{"compound": "rhombohedral Zr2CrCo3", "space_group": "R-3m, rhombohedral", "method": "r²SCAN", "remark": "metallic, and in good metals electrons carry most of the heat", "Pugh's ratio B/G": 2.72, "speed of sound (longitudinal) [km s⁻¹]": 5.18, "speed of sound (transverse waves) [km s⁻¹]": 2.57, "average acoustic velocity [km s⁻¹]": 2.89, "characteristic Debye temperature Θ [K]": 353, "minimum lattice thermal conductivity κ_min [W/mK]": 0.97}
{"compound": "monoclinic PbGe(PO4)2", "space_group": "C2/c, monoclinic", "method": "r²SCAN", "Pugh's ratio B/G": 1.60, "speed of sound (longitudinal) [km s⁻¹]": 5.31, "speed of sound (transverse waves) [km s⁻¹]": 3.10, "average acoustic velocity [km s⁻¹]": 3.44, "characteristic Debye temperature Θ [K]": 440, "minimum lattice thermal conductivity κ_min [W/mK]": 1.2}